Simulation summary

Crystal & Space group & Case & Theory & Remark & Principal ²⁷Al hyperfine coupling of smallest magnitude [MHz] & Intermediate-magnitude principal component of A(²⁷Al) [MHz] & Principal ²⁷Al hyperfine coupling of largest magnitude [MHz] \\
\hline
wurtzite aluminum nitride & - & scandium-for-aluminum substitution next to interstitial nitrogen, charge +2, spin 1/2, about Cs symmetry, nucleus: Al with 4 N at 1.86 to 1.92 Å, 3.37 Å from the atom with the most spin, mean of 2 alike & HSE06 & the isotropic part lacks core polarization & 1.86 & 1.99 & 3.05 \\
α-alumina & R$\bar{3}$c & gallium-for-aluminum substitution next to a silicon-for-aluminum substitution, charge 0, spin 1/2, about C3 symmetry, nucleus: Al with 6 O at 1.84 to 2.01 Å, 3.31 Å from the atom with the most spin, mean of 3 alike & HSE06 & this charge is never the stable one; the isotropic part lacks core polarization & 4.20 & 4.69 & 6.11 \\